underdense amorphous InGaZnO4 of density 5.53 g/cm³, O atom (bonded to 2 In and 1 Ga; 3.51 Å from the defect) at interstitial H (charge +1; as a hydroxyl; nearest metals Ga at 2.4 Å, In at 2.7 Å, Ga at 2.8 Å, Zn at 2.9 Å and Ga at 2.9 Å)
functional: HSE06 on r²SCAN geometries
remark: such values missed their lab check; a learned potential made the glass
quadrupole coupling C_Q of ¹⁷O: 4.79 MHz

(2×1) Si(001) with H termination everywhere else, band of the Ge-Si stretch of SiH3 bonded to Ge (mixed with the motion of the slab's own bonds; one mode per cell) at the reacting site after the step SiH4(g) → SiH3* + H* (at the two atoms of one dimer (bare Si and bare Ge)), cell covering 2.4 square nanometres
functional: r²SCAN+rVV10
remark: the product may have lower forms
mean length of the stretching bonds: 2.373 Å
Cartesian force constant between the bond's two atoms (along the bond): 8.6 eV/Å²
share of the named motion in the band: 73 %

isolated Mo atom on substrate-free 1H-MoSe2 single layer with a through-thickness Se divacancy, one Se atom missing from each face at the same lateral site
functional: RPBE on r²SCAN+rVV10 geometries
remark: not checked against measurements; leaving the opening costs more
barrier to pass through the sheet from where it lands: 1.78 eV

two-atom system of uncharged Ti and Rh in free space, lowest-energy state found, classical scattering from the repulsive branch, Ti incident on Rh at rest, as a function of laboratory energy
functional: scalar-relativistic r²SCAN
remark: not checked against measurements
nuclear stopping cross section (at 147 eV): 230 eV Å²
nuclear stopping cross section (at 440 eV): 450 eV Å²
nuclear stopping cross section (at 1465 eV): 856 eV Å²
nuclear stopping cross section (at 4395 eV): 1320 eV Å²

OH-terminated amorphous SiO2 (4.1 OH nm⁻²), reaction Ru(chd)(CO)3 → Ru(chd)(CO)2* + CO (Ru(chd)(CO)3 = tricarbonyl(1,3-cyclohexadiene)ruthenium) at a full inhibitor layer of butylphosphonic acid (bound by BuPO3H2 + OH* → PC4H10O3* + H2O; 3.4 per nm²), less one molecule per cell,, A = 1.45 nm², P = 10 Pa
functional: transition-state theory on HSE06-D3(BJ)//r²SCAN+rVV10
remark: not checked against measurements; from a constrained structure, not a true saddle; one patch of a glass that a learned potential made; the slab has a lower form; with estimated vibrations
log10 of the rate constant of the reaction from the adsorbed state in s⁻¹ (250 °C): -7.7

H2S on the bare Ta-terminated θ-TaN(0001) surface, molecularly adsorbed at 1.12 per nm²
functional: r²SCAN+rVV10
remark: the surface is metastable, as it has a lower form; at best metastable, as a reacted form is lower in r2SCAN+rVV10
net Bader charge on the adsorbate: -0.41 e
work function change on adsorption: -0.79 eV

amorphous Si3N4 with 4.3 NH2 and 4.3 NH per 100 Å² of surface, tetrakis(dimethylamido)hafnium adsorbed on a full inhibitor layer of acetylacetone (enol) (bound by Hacac + NH2* → C5H7O2* + NH3; 3.4 per nm²), cell footprint 1.16 nm²
functional: transition-state theory on optB88-vdW//r²SCAN+rVV10
remark: not checked against measurements; one patch of a glass that a learned potential made; the slab has a lower form; with estimated vibrations
log10 of the rate constant of molecular desorption in s⁻¹ (150 °C): 10.3
log10 of the rate constant of molecular desorption in s⁻¹ (250 °C): 12.9

gas-phase dissociative ionization e⁻ + GaMe3(AsH3) → GaMe3 + AsH3⁺ + 2 e⁻
functional: PBE0-D3(BJ)//ωB97X-D3(BJ)
remark: not checked against measurements
thermochemical threshold energy at 0 K: 9.96 eV

Ru(10-15)-adsorbed Ru(CH3C(CH2)C(CH2)CH2)(CO)3
functional: optB88-vdW//rev-vdW-DF2
remark: the same calculation in rev-vdW-DF2 missed its lab check; some starts fell apart, so it may be short-lived
formation energy (against Ru(s), CH4(g), H2O(g) and H2(g)): 6.74 eV

a free-standing (111) film of 5 cation layers cut from polar orthorhombic (Pca21) HfO2, polar axis c, 1×2 cell, with 1 × (OH⁻ added on the positive face and H⁺ added on the negative face) per 90 Å² cell
functional: r²SCAN+rVV10
remark: not checked against measurements
polar displacement in the film's middle as a share of the bulk's (along the bulk's direction): 90 %
polar displacement of the cations relative to the anions in the film's middle (in-plane magnitude): 0.227 Å
polar displacement of the cations relative to the anions in the film's middle (toward the positive face): 0.125 Å

gas-phase reaction CH3CH2CH2N(CH3)CH3 → CH3N(CH2)CH3 + C2H5
functional: a collision-limit estimate on ωB97M-V//PBE0-D3(BJ) with Lindemann falloff
remark: not checked against measurements
log10 of an upper bound on the rate constant in s⁻¹ (300 °C, in 100 Pa of N2): -9.6

Si(CF3) + Cl channel of gas-phase Si(CF3)Cl dissociation
functional: CCSD(T)//ωB97X-D3(BJ)
remark: not checked against measurements
bond dissociation energy at 0 K: 4.45 eV

gas-phase reaction ZnF → Zn + F
functional: ωB97M(2)//PBE0-D3(BJ)
bond dissociation enthalpy at 298 K: 287.0 kJ/mol

the first intermediate in the aqueous cleavage of the Si-Si bond of Si(SiH3)2(OH)-SiH3 (a cluster model of silicon) by OH⁻ with N(CH3)4⁺, 3 further explicit waters, etchant at 1 mol/L, its parts already together, associative path; at this point: adduct
functional: B3LYP-D4/C-PCM
Si-Si distance (bond to the leaving group): 2.510 Å

InAs (indium(III) arsenide), point defect Pt_{i}
functional: DD-RSH-CAM
distance from the Pt atom to its nearest neighbour, As (charge +1): 2.51 Å
distance from the Pt atom to its nearest neighbour, As (charge 0): 2.55 Å

dissociation of adsorbed cyclo[CH2CH2CH2CH2CH] into cyclo[CH2CH2CH2CHCH]* and H* on Si/Ti-terminated Ti5Si3(0001)
functional: optB88-vdW//rev-vdW-DF2
remark: not checked against measurements; the program warned about an electronic state
reaction energy (each species adsorbed separately): -0.69 eV

the reaction Ni(CO)4* → Ni(CO)3* + CO* on Al/Ni-terminated NiAl(110)
functional: rev-vdW-DF2
remark: this method missed its lab check
activation barrier from the adsorbed reactant: 0.19 eV
energy of the transition state relative to the gas-phase reactant: -0.35 eV

extra Sr atom in fluorosilicate glass (SiOF) with 7% F, q = +2, mean over supercells
functional: DD-PBE0 on r²SCAN geometries
remark: not checked against measurements; the glass is a bond-switching model
barrier to migrate 10 Å from its lowest site: 0.92 eV

two-HF pathway for Si–O cleavage in the Si(OH)3-OSi(OH)3 model of SiO2 in aqueous solution, 3 additional explicit water molecules, 1 M preassociated etchant, alternative associative pathway, not the lowest path found
functional: PBE0-D3(BJ)/SMD//B3LYP-D4
remark: this method missed its lab check
Gibbs energy barrier at 25 °C (largest rise from the reactants or any minimum reached first): 51.1 kJ/mol

H/Ge(100)-(2×1) at one H per dimer atom, reaction Ge-H* + BCl3 → Ge-Cl* + BHCl2, cell footprint 1.28 nm²
functional: r²SCAN+rVV10
remark: not checked against measurements
reaction energy (from the separated reactants to the adsorbed products): -0.36 eV
reaction energy (from the separated reactants to the separated products): -0.07 eV
desorption energy of the gaseous product: 0.29 eV

isolated In adatom on the bare TiN(100) surface
functional: transition-state theory on rev-vdW-DF2 with r²SCAN+rVV10's prefactor
remark: the same calculation in r2SCAN+rVV10 missed its lab check on barriers; the program warned about an electronic state
rate per path of hopping in the easiest direction (25 °C): 2.5e+08 s⁻¹
rate per path of hopping in the easiest direction (100 °C): 1.4e+09 s⁻¹
rate per path of hopping in the easiest direction (250 °C): 9.5e+09 s⁻¹
rate per path of hopping in the easiest direction (400 °C): 2.7e+10 s⁻¹

Os (osmium) in P6_3/mmc, hexagonal, I1-type BSF on (0001), in-plane biaxial strain of +2% (positive = tensile)
functional: r2SCAN meta-GGA
remark: rough
expansion normal to the fault: 0.04 Å

MoOBr4 in P-1, triclinic
functional: optB88-vdW//rev-vdW-DF2
remark: not checked against measurements; has imaginary modes
harmonic free energy of formation at 200 °C (from solid Mo and O2 gas at 1 bar and Br2 gas at 1 bar): -0.775 eV/atom
harmonic free energy of formation at 300 °C (from solid Mo and O2 gas at 1 bar and Br2 gas at 1 bar): -0.712 eV/atom
harmonic free energy of formation at 400 °C (from solid Mo and O2 gas at 1 bar and Br2 gas at 1 bar): -0.650 eV/atom

clean molybdenum (110) surface, ordered monolayer of the thiol C10H5F17S (R-SH → RS* + ½ H2, R = 1H,1H,2H,2H-perfluorodecyl), surface density 2.86 molecules per nm², 1 in each cell
functional: rev-vdW-DF2
remark: this kind of calculation missed its lab check; such tilts were far too large
tilt of the tails from the surface normal: 47 degrees

the reaction CH3CHCH* → CH3CCH* + H* on Ir(111)
functional: rev-vdW-DF2
remark: this method missed its lab check
activation barrier from the adsorbed reactant: 0.28 eV

(10-14)-oriented MgCl2 surface, reaction Mg(NMe3)* + 2 Cl* → Mg vacancy + MgCl2(NMe3)(g) at a top Mg atom (originally bonded to 5 Cl), simulation cell with a 1.56 nm² cross-section parallel to the surface
functional: RPBE//r²SCAN+rVV10
remark: not checked against measurements
desorption energy of the etch product: 1.36 eV

the gas-phase dissociative electron attachment e⁻ + SiEt(NMe2)2 → Si(NMe2)2 + C2H5⁻
functional: B2GP-PLYP-D3(BJ)//ωB97X-D3(BJ)
remark: not checked against measurements
thermochemical threshold energy at 0 K: 1.90 eV

reaction AlCpCl* → AlCl* + (Cp)* on Al/Ir-terminated IrAl(110)
functional: harmonic transition-state theory on rev-vdW-DF2
remark: this method missed its lab check on barriers
log10 of the forward rate constant in s⁻¹ (200 °C): 8.7
log10 of the forward rate constant in s⁻¹ (300 °C): 9.6
log10 of the forward rate constant in s⁻¹ (400 °C): 10.2
log10 of the backward rate constant in s⁻¹ (300 °C, per site at unit coverages): 10.6

gaseous Hacnac, name: 4-methylamino-3-penten-2-one
functional: ωB97X-D3(BJ)
zero-point energy: 4.482 eV

bixbyite yttrium(III) oxide, point defect V_{Y}, charge +2, spin 3/2, on the Y site with 6 O at a mean 2.28 Å, about C2 symmetry, nucleus: Y with 6 O at 2.23 to 2.32 Å, 2.28 Å from the atom with the most spin, mean of 2 alike
functional: HSE06 hybrid DFT
remark: the state is in doubt; the ground state is unsure
net spin on the atom (in its Voronoi cell): -0.002 electrons
net s spin on the atom (in its PAW sphere): -0.001 electrons
net p spin on the atom (in its PAW sphere): -0.001 electrons
net d spin on the atom (in its PAW sphere): -0.004 electrons
net f spin on the atom (in its PAW sphere): 0.001 electrons

vitreous Si2N2O, reaction Si-N + HBr → Si-Br + H-N of one molecule with one Si-N bond, one site chosen for a low TS energy: bond length 1.73 Å, Si under attack bound to 1 O and 3 N, departing N bound to 3 Si at 93° and 156° from the bond
functional: PBE0-D3(BJ) on r²SCAN+rVV10 geometries
remark: barely checked against measurements; a learned potential made the glass; probably about 0.2 eV too low, to judge by coupled cluster on molecules; the highest of 2 saddles; the attacked bond doesn't fully break; a higher saddle may lie on the way
transition-state energy (relative to the free gas and the empty glass): 0.88 eV
activation barrier (from the molecule's lowest state beside the bond): 0.44 eV

V_O near the a-Al2O3/a-In3GaZn2O8 interface, 6.6 Å into the amorphous In3GaZn2O8 from interface 2, total charge 0, reaction: the O vacancy + H2 → 2 H on its cations
functional: HISS
remark: one path at one site in one model; the H2 is bound to the site; an end point may not be fully relaxed; may include a change elsewhere in the stack; more than one step, with one saddle converged; not checked against measurements
reverse barrier: 1.40 eV